DFT results

At the r2SCAN level, monoclinic KGdP4O12 (C2/c) shows a shear modulus G of 30.1 GPa, an E of 70.3 GPa, a Poisson's ratio ν of 0.17, a density ρ of 3.56 g/cm³, a bulk modulus B of 34.2 GPa and a universal anisotropic index of 0.53.

At the GW (G0W0 from r2SCAN) level, SrIrO4 (C2/c) shows a computed electronic band gap of 1.52 eV.